DFT results

According to HSE06 on r²SCAN geometries, a Ga atom (bonded to 5 O; to 4 O without the defect; 3.55 Å from the defect) at an O vacancy holding two H (charge 0; as two H on metals; the missing O was bonded to 2 Ga and 1 Zn; nearest metals Ga at 2.0 Å, Zn at 2.0 Å, Ga at 2.3 Å, Ga at 3.2 Å and Ga at 3.2 Å) in a-GaZnO (Ga:Zn = 2:1) (remark: such values missed their lab check; a learned potential made the glass) has a ⁷¹Ga quadrupole coupling C_Q (eQV_zz/h) of -20.5 MHz.

According to DFT (r2SCAN), a Ga atom (bonded to 4 O; 3.67 Å from the defect) at an O vacancy with one H 3.0 Å away (charge -1; as H on metal; the missing O was bonded to 3 Ga; the metals nearest to the vacant site are Ga at 1.4 Å, Ga at 1.7 Å, Ga at 2.2 Å, Ga at 3.5 Å and Ga at 3.5 Å) in a-InGaO (In:Ga = 1:5) (remark: such values missed their lab check; a learned potential made the glass; metals trap two of the electrons, and in HSE06 such forms are almost never as stable as charge +1; includes a lasting rearrangement of the glass) has a ⁷¹Ga quadrupole coupling C_Q (eQV_zz/h) of -12.4 MHz and an asymmetry parameter η of the electric field gradient tensor of 0.71.